At the PBEsol level, BaVNiP$_{2}$ (I-4m2) (-2% biaxial strain in the (001) plane) shows a theoretical band gap of 0.00 eV.